DFT results

* wurtzite aluminium nitride [P63mc], Sr incorporated on the Al sublattice (SrAl), charge +1, spin 1, about Cs symmetry, nucleus: Al with 4 N at 1.87 to 1.90 Å, 4.5 Å from the atom with the most spin, mean of 2 alike: PBEsol on HSE06 geometries quadrupole coupling eQVzz/h of ²⁷Al -2.01 MHz, net spin on the atom (in its Voronoi cell) 0.006 electrons
* hydroxylated α-Al2O3(0001) with a bridging OH density of 15.3 nm⁻², band of the O-H stretch of hydrogen-bonded OH bonded to two Al (the lower in wavenumber of 2 such; 3 modes per cell) at the reacting site before the step O-SiMe3* + ZnEt2 → O-ZnEt* + SiMe3Et (earlier: SiMe3(NMe2) binds at O-H and loses NMe2 as HNMe2), 1.4 nm² per periodic cell: PBEsol (remark: not checked against measurements) infrared intensity (per cell, field normal to the surface) 5.1 km/mol
* Zn2SnO4 (P4122) with Si on 3.12% of the Zn sites (7.7×10²⁰ cm⁻³), periodic array of neutral dopants, site beside 4 O, at the undoped r2SCAN lattice, site symmetry 2, no spin-orbit coupling: LAK on r2SCAN geometries (remark: not checked against measurements; another form is close in energy, and other methods may prefer it) Fermi level above the conduction band edge (undoped host with as many electrons in jellium) 1.366 eV
* the reaction SiF2N(CH3)2* → N(CH3)2* + SiF2* on Ni/Si-terminated NiSi(010) (axes b < a < c): RPBE//rev-vdW-DF2 activation barrier from the adsorbed reactant 0.62 eV